Simulation summary

Q: What does RPBE on rescaled PBEsol geometries give for adsorbed Si* on the (110) facet of molybdenum (Im-3m) (non-reconstructed (5 4 -1) slab, steps ∥ [1-11], 11.5 Å terraces, 8.1 Å of step per Si atom) (remark: the same calculation in r2SCAN+rVV10 missed its lab check)?
A: The terrace-to-step segregation energy (lowest-energy site on each, positive for enrichment at steps) is 0.69 eV, the change in step energy per unit length on moving Si from the terrace to the step is -83 meV/Å, the log10 enrichment factor of the preferred step site over the preferred terrace site from dilute-limit Boltzmann statistics at 25 °C is 11.6, the log10 enrichment factor of the preferred step site over the preferred terrace site from dilute-limit Boltzmann statistics at 200 °C is 7.3 and the log10 enrichment factor of the preferred step site over the preferred terrace site from dilute-limit Boltzmann statistics at 400 °C is 5.1.

Q: What does r²SCAN+rVV10 give for a loss peak (mostly the O-H stretch of hydrogen-bonded OH bonded to Hf and Si) in the infrared difference spectrum (after less before, reacting groups only, field normal to the surface, 20 cm-1 line width) of the step O-H* + O-HfBr3* → (O)2HfBr2* + HBr (earlier: HfBr4 binds at O-H and loses Br as HBr) on SiO2 (amorphous, surface OH: 4.1 nm⁻²) (1.5 nm² supercell) (remark: not checked against measurements; one small patch, and a learned potential made the glass; the product may have lower forms)?
A: The IR intensity loss per cell (equivalent single line of the same peak height) is 91 km/mol.